Sn substituting for Al in BaZn3Al4 (P4/mmm) (1 in 16) was studied in r2SCAN+rVV10+SOC, where its mean density of states in a window of roughly ±0.4 eV centred on EF equals 0.304 states/eV per atom.
Neutral Pd on the Ta site in rhombohedral CPdTa2 (R-3m) (supercell size: 28 atoms) was studied in DFT-r2SCAN, where its mean density of states in a window of roughly ±0.4 eV centred on EF equals 0.501 states/eV per atom.
Within r2SCAN+rVV10, orthorhombic Al4CuIrNi2 (Pmm2) is found to have a mean density of states in a window of roughly ±0.4 eV centred on EF of 0.318 states/eV per atom.
Within N12, a neutral Hf vacancy in Hf2Zr2Al3 (Cmmm) (28-atom cell) is found to have a mean density of states in a window of roughly ±0.4 eV centred on EF of 0.721 states/eV per atom.